According to GAM, orthorhombic CoGe2 in Pnnm (on the lattice of IrGe2) (remark: doubtful) has a spin polarisation near the Fermi level of 12.51 %. According to BEEF-vdW, Sr2CaPbTe4 in P2/m (+0.5% uniaxial strain along [001]) has a volume of 37.2 Å³/atom.